Simulation summary

Y<sub>3</sub>Sc<sub>4</sub>Se<sub>8</sub> (space group No. 12) by r2SCAN => average Bader volume of Y 15.2 Å³, average Bader volume of Sc 11.9 Å³, average Bader volume of Se 32.1 Å³
Ta14NbAl (space group Cmmm) by r2SCAN => volume-normalized absorption cross section of a small nanosphere in water (400–700 nm) 17 μm²/μm³, volume-normalized absorption cross section of a small nanosphere in water (700–1350 nm) 4.0 μm²/μm³
Am<sub>2</sub>CrGa<sub>6</sub> (space group No. 225) by r2SCAN => magnitude of m<sub>s</sub>(Am) with SOC 6.15 Bohr magnetons, magnitude of m<sub>s</sub>(Cr) with SOC 3.18 Bohr magnetons, total spin magnetic moment with spin-orbit coupling 9.69 μB per formula unit
Rh<sub>2</sub>Pd<sub>3</sub>Pt<sub>3</sub> (space group No. 71) by r2SCAN => E<sub>f</sub> -0.01 eV atom⁻¹